Computed values

| crystal | system | method | remark | arithmetic mean of the Voigt and Reuss bulk moduli [GPa] | Hill-averaged shear modulus [GPa] |
|---|---|---|---|---|---|
| polar orthorhombic (Pca21) ZrO2 with Lu on 3.12% of the cation sites and Nb on 3.12% of the cation sites | 0 GPa, Zr30LuNbO64 quasirandom supercell, single configuration | r²SCAN | not checked against measurements | 200 | 105 |
| polar orthorhombic (Pca21) Hf0.5Zr0.5O2 with Y on 6.25% of the cation sites, Sc on 6.25% of the cation sites and compensating vacancies on 3.12% of the O sites | stress-free, one quasi-random Hf14Zr14Y2Sc2O62 cell | PBEsol | not checked against measurements; the polar phase is strongly distorted | 184 | 73 |